Computed values

| Compound | Symmetry | Case | Functional | Remark | ΔHf [eV per atom] | experimental value |
|---|---|---|---|---|---|---|
| HCaOCl | No. 186 | - | GGA-PBEsol | doubtful: it includes the strain energy of another functional's geometry | -2.20 | - |
| Hf2Mo2CN3 | No. 156 | - | GGA-PBEsol | - | -0.82 | - |
| MoNi3 | Pmmn | - | PW91 | - | -0.11 | - |
| Pb2Sn2S2TeSe | No. 7 | 2/2 superlattice | PET-OMat-S (machine-learned potential) | - | -0.44 | - |
| Ga2NP | No. 156 | - | LDA | doubtful: it includes the strain energy of another functional's geometry | -0.38 | - |
| In3GaTeSeS2 | No. 156 | 3/3 superlattice | LDA | doubtful: it includes the strain energy of another functional's geometry | -0.50 | - |
| HfWN2 | No. 187 | - | revPBE | doubtful: it includes the strain energy of another functional's geometry | -0.70 | - |
| CdZnSSe | P3m1 | - | r²SCAN | - | -0.82 | - |
| CoNiPtCu3 | No. 156 | 2/2 superlattice | WC | doubtful: it includes the strain energy of another functional's geometry | 0.07 | - |
| Ti2MoWCN | No. 44 | 1/1 superlattice | r²SCAN | - | -0.67 | - |
| Ni3Sn2Bi2 | No. 8 | - | r²SCAN | doubtful: it includes the strain energy of another functional's geometry | -0.04 | - |
| Hf4CN | No. 119 | - | LDA | - | -1.11 | - |
| CsSnClI2 | No. 47 | - | GGA-PBEsol | - | -1.21 | - |
| La4SbBi3 | No. 221 | - | PET-OMAD-S+D3(BJ) (machine-learned potential) | - | -0.87 | - |
| HfZr3C2N2 | No. 25 | 2/2 superlattice | rSCAN | doubtful: it includes the strain energy of another functional's geometry | -1.60 | - |
| B2 LiMg | Pm-3m | - | r²SCAN | - | -0.05 | - |
| WSSe | No. 187 | - | PET-OMAD-S+D3(BJ) (machine-learned potential) | - | -0.79 | - |
| Pb2CSi | No. 160 | - | optB88-vdW | doubtful: it includes the strain energy of another functional's geometry | 1.12 | - |
| Pd2CoNiGe2Si2 | No. 6 | 2/2 superlattice | GGA-PBEsol | - | -0.46 | - |
| HfSnH4 | No. 166 | - | AM05 | doubtful: it includes the strain energy of another functional's geometry | 0.05 | - |
| Zn4S2SeTe | No. 6 | - | GGA-PBE | - | -0.66 | - |
| WMoCo6 | No. 187 | - | revPBE | doubtful: it includes the strain energy of another functional's geometry | -0.05 | - |
| ScAu3 | No. 194 | - | GGA-PBE | - | -0.60 | - |
| BaPtAs | No. 194 | - | LDA | - | -0.98 | - |
| CdZn3SeSTe2 | No. 156 | 1/1 superlattice | r²SCAN | - | -0.63 | - |
| fluorite-type SrCl2 | - | - | GGA-PBE | - | -2.54 | formation enthalpy -828 kJ/mol (standard enthalpy, from Born-Haber cycle data) |
| Ga4P2AsSb | No. 8 | - | GGA-PBEsol | - | -0.26 | - |
| TaNbAsP | No. 44 | - | r²SCAN | doubtful: it includes the strain energy of another functional's geometry | -0.88 | - |
| Cd3HgSeSTe2 | No. 156 | 1/1 superlattice | GGA-PBE | doubtful: it includes the strain energy of another functional's geometry | -0.41 | - |
| Li2NbBiO6 | No. 148 | 1/1 superlattice | GGA-PBE | - | -1.86 | - |
| FeCoPt2Pd2Ni2 | No. 47 | 2/2 superlattice | GGA-PBE | - | -0.08 | - |
| NaLiTaNbO6 | No. 146 | 1/1 superlattice | GGA-PBE | doubtful: it includes the strain energy of another functional's geometry | -2.57 | - |